DFT results

formula & symmetry & lab value & theory & enthalpy of formation [eV per atom] \\
\hline
Mn$_{3}$Ir & P6$_{3}$/mmc & - & r2SCAN & -0.34 \\
Fe2GeN3 & Cmc21 & - & r2SCAN & -0.10 \\
Cs$_{6}$Sr$_{2}$Si$_{2}$S$_{8}$IBr & P2$_{1}$ & - & r2SCAN & -1.66 \\
Sn$_{5}$Te$_{3}$SeS & R3m & - & r²SCAN+rVV10 & -0.34 \\
OF2 & Aea2 & - & r²SCAN0 & 0.08 \\
PdPt$_{2}$P$_{6}$ & P2$_{1}$/c & - & r²SCAN+rVV10 & -0.68 \\
KLa$_{3}$Se$_{4}$ & R-3m & - & r²SCAN+rVV10 & -2.17 \\
Mg$_{2}$ScO$_{3}$ & P-3m1 & - & r2SCAN & -2.94 \\
Na2S3 & C2/c & Na2S3 (phase not stated): formation enthalpy = -103.4 kcal/mol (298 K) & r²SCAN+rVV10 & -0.83 \\
BaSbO3 & I4/m & - & r2SCAN & -2.20 \\
LiPd$_{2}$Ga & P6$_{3}$/mmc & - & r2SCAN & -0.52 \\
YIn$_{5}$N$_{6}$ & P3m1 & - & r2SCAN & -0.36 \\
NaBiFeNbO6 & R3 & - & r²SCAN+U & -2.15 \\
TaAsSe & Immm & - & r²SCAN+rVV10 & -0.64 \\
Li$_{4}$Al$_{2}$Ti$_{5}$Nb$_{4}$O$_{25}$ & P1 & - & r2SCAN & -2.98 \\
ZnSnTeO6 & P42nm & - & r2SCAN & -1.50 \\